When diffusion of subsurface H toward the Cu(111) surface (H coverage 9.9 nm⁻² (5 per cell), least strongly bound atom, lowest-energy site at depth 2.15–4.3 Å → lowest-energy subsurface site at depth ≤ 2.15 Å, others stay on the surface) is calculated with r2SCAN+rVV10 on rescaled rev-vdW-DF2 geometries (remark: not checked against measurements), the overall energy barrier without zero-point correction is 0.34 eV.
When a Ga atom (bonded to 5 O at 1.84 to 2.19 Å) in amorphous indium gallium zinc oxide with an atomic ratio of In:Ga:Zn = 1:1:2 (defect-free quenched configuration #3) is calculated with LAK on r2SCAN geometries (remark: such values missed their lab check; a learned potential made the glass), the ⁷¹Ga QCC (C_Q) is -20.1 MHz.
We ran HSE06 on r2SCAN geometries on an In atom (neighbours O at 2.05, 2.14, 2.14 and 2.29 Å; nearest metal Ga at 3.18 Å; 1.88 Å from the defect) with the most spin in its sphere at an O vacancy (charge +1; the missing O was bonded to 3 In; nearest metals In at 1.9 Å, In at 2.2 Å, In at 2.3 Å, Ga at 3.0 Å and Zn at 3.1 Å) in amorphous indium gallium zinc oxide with an atomic ratio of In:Ga:Zn = 4:2:3 (remark: not checked against measurements; a learned potential made the glass; it may ionize in a larger cell; this method's Ga and In couplings were 30 to 70% too small in two measured radicals; the isotropic part lacks core polarization; this form is never the stable one in HSE06) and found that its A$_{iso}$(¹¹⁵In) is 2306 MHz, its ¹¹⁵In hyperfine coupling tensor principal component (smallest in magnitude) is 2234 MHz, its ¹¹⁵In A-tensor principal value (middle by absolute value) is 2236 MHz and its largest-magnitude principal value of the ¹¹⁵In hyperfine tensor is 2447 MHz.
We ran r2SCAN ΔSCF on an In atom (with a share of the trapped electrons; neighbours O at 2.15, 2.17, 2.19 and 2.30 Å; nearest metal In at 2.91 Å; 2.95 Å from the defect) at interstitial H (charge -1; as a hydroxyl; nearest metals Zn at 2.5 Å, Ga at 2.5 Å, In at 2.8 Å, Zn at 2.8 Å and In at 3.0 Å) in amorphous In-Ga-Zn oxide (In:Ga:Zn = 2:2:1) (remark: not checked against measurements; a learned potential made the glass; metals trap two of the electrons, and in HSE06 such forms are almost never as stable as charge +1; without the cell's charged background, about 0.2 eV higher per unit of positive charge) and found that its E$_B$(In 3d) − ⟨E$_B$(In 3d, defect-free film)⟩ is -0.16 eV.
When gaseous Ru(acac)(CO) (name: (acetylacetonato)(carbonyl)ruthenium) is calculated with ωB97M-V//ωB97X-D3(BJ), the cation relaxation energy (E$_{relaxed}$ − E$_{neutral}$ geometry) is -0.45 eV.
When the reaction SiH3CH3(g) → SiH3* + CH3* (dissociative adsorption) at the two atoms of one dimer (bare Si and bare Si) on otherwise passivated Si(001)-(2×1):Cl surface (simulation box cross-sectional area: 2.36 nm2) is calculated with HSE06-D3(BJ)//r2SCAN+rVV10 (remark: not checked against measurements), the reactant E$_{ad}$ (negative for exothermic adsorption) is -0.85 eV and the reaction energy ΔE$_r$ with respect to the isolated reactants is -2.66 eV.
We ran r2SCAN+rVV10 on a free-standing (001) film of 12 cation layers cut from polar orthorhombic (Pca21) ZrO2 (polar axis c, with 2 H2O taken up on each face and 1 × (H⁺ taken off on the positive face and H⁺ added on the negative face) per 27 Å² cell) (remark: not checked against measurements) and found that its expansion (+) or contraction (−) of the 7–8 cation layer spacing relative to bulk (numbering starts at the face the polarization points toward) is -0.1 %, its expansion (+) or contraction (−) of the 8–9 cation layer spacing relative to bulk (numbering starts at the face the polarization points toward) is -0.1 %, its expansion (+) or contraction (−) of the 9–10 cation layer spacing relative to bulk (numbering starts at the face the polarization points toward) is -0.1 %, its expansion (+) or contraction (−) of the 10–11 cation layer spacing relative to bulk (numbering starts at the face the polarization points toward) is 0.2 % and its expansion (+) or contraction (−) of the 11–12 cation layer spacing relative to bulk (numbering starts at the face the polarization points toward) is -0.6 %.
We ran r2SCAN-D4//ωB97X-D3(BJ) on cleavage of the CHFCN–F bond in gas-phase CHF$_2$CN (parent molecule: difluoroacetonitrile) (remark: not checked against measurements) and found that its ΔE$_{diss}$(0 K) is 4.30 eV.
When the reaction OH* + CF3C2H4SH → C3H4F3S* + H2O on methylated amorphous SiO2 (a model of SiOCH), with 2.8 Si-CH3 and 1.4 OH per nm² (1.45 nm² cell, gas at 10 Pa) is calculated with transition-state theory on optB88-vdW//r2SCAN+rVV10 (remark: not checked against measurements; one patch of a glass that a learned potential made; the slab may have a lower form), the Arrhenius activation energy of the gaseous product's desorption step, 250 °C is 0.28 eV and the log10 of the rate coefficient for desorption of the gaseous product in s⁻¹ at 250 °C is 11.7.
We ran HISS on an O vacancy near the interface of Al2O3 on 4H-SiC(0001) (5.9 Å into the amorphous Al2O3 from interface 1, the Si face, (0001), of 4H-SiC against Al2O3, at a site bonded to 3 Al) (remark: one site in one model; a metastable level in HSE06; includes a wider rearrangement of the stack; not converged with the cell's size; the same calculation in HSE06 missed its lab check) and found that its E(+1/0) − E$_V$ in terms of the 4H-SiC valence band edge is 1.81 eV.
We ran DFT-LDA on polar orthorhombic (Pca21) ZrO2 with Sc on 12.5% of the cation sites and Ta on 12.5% of the cation sites (stress-free, one quasi-random Zr24Sc4Ta4O64 cell, uniform polarization reversal with the polar and spacer layers swapping roles) (remark: not checked against measurements) and found that its energy of the switched state relative to the initial state, with the dopant sites unchanged is 1.9 meV per formula unit and its spontaneous polarization P$_s$ (half the switched charge along c) is 57.4 μC/cm².
We ran PBE0-D3(BJ) on r2SCAN+rVV10 geometries on one Cl2 molecule in hydrogenated amorphous silicon carbonitride (SiCN:H) with 39% H (modelled as Si36N22C28H54) (at one cell's lowest site, centred 2.8 Å from the nearest atom of the undisturbed glass, closest contact Cl to N 2.21 Å) (remark: not checked against measurements; the glass is a bond-switching model; for the intact gas, which may also react with the glass; the gas is partly an ion, which semilocal DFT favours) and found that its solution energy E$_{sol}$ (gas-phase reference, negative = bound) is -0.77 eV.
When water attack on Si(GeH$_3$)$_2$(SiH$_3$)–H (molecular model of SiGe) with Si–H bond scission in the aqueous phase (3 additional explicit water molecules, pure water, associative mechanism) is calculated with LC-ωPBE-D3(BJ)/SMD//B3LYP-D4 (remark: this method missed its lab check), the Gibbs free energy of the reactant complex relative to the separated reactants at 25 °C is 18.5 kJ mol⁻¹, the G(adduct intermediate) − G(separated reactants) at 25 °C is 125.0 kJ mol⁻¹, the ΔG(separated reactants → TS2) at 25 °C (2 H transfers with Si–H bond breaking) is 143.8 kJ mol⁻¹ and the ΔG of the product complex vs. separated reactants (25 °C) is -20.7 kJ mol⁻¹.
When an In-for-B substitution in boron nitride (F$\bar{4}$3m) (charge state 0, defect concentration 1×10²⁰ cm⁻³, T = 300 K, within the RTA) is calculated with HSE06 (partly with r2SCAN force constants) + T-matrix and Boltzmann transport (remark: the same calculation in r2SCAN missed its lab check; from a small supercell, whose images affect the defect strongly), the frequency below which phonons carry 50% of the heat is 12 THz and the phonon mean free path (MFP) at which cumulative κ reaches 50% of the total is 91 nm.
We ran transition-state theory on r2SCAN+rVV10 on (cyclopentadienyl)tris(dimethylamido)hafnium adsorbed on a full inhibitor layer of butanal (bound by butanal → C4H7O* + ½ H2; 3.8 per nm²) on clean (0001) surface of ruthenium (1.57 nm² supercell, gas pressure 10 Pa) (remark: not checked against measurements; with estimated vibrations) and found that its log₁₀ of the equilibrium fractional surface coverage of the undissociated molecule at 250 °C, reactions excluded is -8.7.
When the etch step H2O2(g) → H2O (near the surface, with no covalent bond to it) + O (on its neighbour Ge and the site's own Si), with the surface's Ge-Si parted (the first reaction of H2O2 near the Si-Ge dimer bond of (*Ge)2(*GeH)SiH) on Si$_{0.5}$Ge$_{0.5}$(100)(2×1) with one H per dimer atom (initial first coordination shell of one Si: H at 1.49 Å and Ge at 2.38, 2.39, 2.44 Å, in-plane cell area 1.22 nm²) is calculated with r2SCAN+rVV10 (remark: one random arrangement of the alloy), the ZPE(TS) − ZPE(adsorbed state) is -0.05 eV, the zero-point vibrational energy correction to the TS energy, with separated reactants as the zero of energy is -0.02 eV, the ZPE correction to E$_{ads}$ before reaction is 0.03 eV and the ZPE(product) − ZPE(separated reactants) is 0.03 eV.
When a Zn atom (bonded to 4 O; 3.92 Å from the defect) at an O vacancy (charge +2; the missing O was bonded to 1 In and 3 Zn; nearest metals In at 2.0 Å, Zn at 2.0 Å, Zn at 2.3 Å, Zn at 3.1 Å and Zn at 3.2 Å) in amorphous InGaZnO4 of low density (4.75 g/cm³) is calculated with HSE06 on r2SCAN geometries (remark: such values missed their lab check; a learned potential made the glass), the ⁶⁷Zn NMR quadrupolar coupling parameter C_Q is 39.5 MHz.
We ran r2SCAN + defect scattering theory on Al on the Au site in AuAl (P2$_1$/m) (2e Au sublattice, 1st-neighbour Al at 2.59 Å, β = 92°) (remark: not checked against measurements) and found that its direction-averaged residual resistivity per atomic percent in the dilute limit is 7.35 μΩ cm per at.%, its dilute-limit defect resistivity per at.% for current along a is 11.0 μΩ cm per at.%, its Δρ$_0$,b/c in the dilute limit is 7.18 μΩ cm per at.% and its out-of-plane (c-axis) residual resistivity per at.%, dilute limit is 3.90 μΩ cm per at.%.
When a N-for-O substitution paired with a F-for-O substitution in corundum (alumina) (charge 0, atom: F with 4 Al at 1.87 to 2.26 Å, part of the defect) is calculated with PBEsol ΔSCF on r2SCAN geometries (remark: such values missed their lab check, which had only other elements), the F 1s binding energy minus that of fluorine substituting for oxygen in charge state +1 is -0.65 eV.
We ran r2SCAN+rVV10 on tetragonal (P4mm) BaTiO$_3$(001) sandwiched between short-circuited Ir(001) electrodes (17 cation planes thick, ending in BaO, fcc Ir strained to fit the film, abrupt single-domain model, planes counted from the interface that the polarization points away from) (remark: not checked against measurements) and found that its average Bader charge of the cations in cation plane 7 is 1.57 e, its average Bader charge of the cations in cation plane 8 is 2.28 e, its average Bader charge of the cations in cation plane 9 is 1.57 e, its average Bader charge of the cations in cation plane 10 is 2.28 e, its average Bader charge of the cations in cation plane 11 is 1.57 e and its average Bader charge of the cations in cation plane 12 is 2.28 e.
When N2H4* → NH2NH* + H* on Rh(211) is calculated with r2SCAN+rVV10//rev-vdW-DF2 (remark: not checked against measurements; the slab's lower magnetic state isn't used), the reaction energy E$_{rxn}$, non-interacting separate adsorbates is -0.46 eV.
We ran ωB97M-V//ωB97X-D3(BJ) on the gas-phase dissociative electron attachment e⁻ + c-C5HF7 → C5F7⁻ (SMILES FC1=[C]C(F)(F)C(F)(F)C1(F)F) + H (parent molecule: 1,3,3,4,4,5,5-heptafluorocyclopentene) (remark: not checked against measurements) and found that its 0 K thermochemical threshold energy is 1.60 eV.
When a surface Ga atom (bonded to 3 N, and to O of the adsorbate; 0.1 Å below the adsorbate-free surface's top heavy atom) beside reacted MoO2Cl2 (split into ClMoO2 (on Ga and N) and Cl (on Ga)) on pristine GaN(10$\bar{1}$0) (surface coverage 1.01 nm⁻²) is calculated with HSE06 ΔSCF on r2SCAN+rVV10 geometries (remark: its lab check passed, but had no case like this; its calibration, in a metal, may not carry over; other products may be lower), the E$_B$(Ga 2p3/2) (adsorbate-free surface E$_{vac}$ = 0, calibrated to one experimental line) is 1121.80 eV.
We ran r2SCAN+rVV10 on HfCl4 adsorbed on a full inhibitor layer of 1,2,4-triazole (bound by triazole → C2H3N3*; 2.7 per nm²), less one molecule per cell, on clean (110) surface of tungsten (1.48 nm² of surface per supercell) and found that its shortest distance from the molecule's Cl to the surface's W is 2.54 Å, its shortest distance from the molecule's Hf to the surface's W is 2.74 Å, its h(Hf) of the precursor above the uppermost heavy atom of the unperturbed layer is 0.2 Å and its q$_{Bader}$ of the adsorbed molecule is -0.75 e.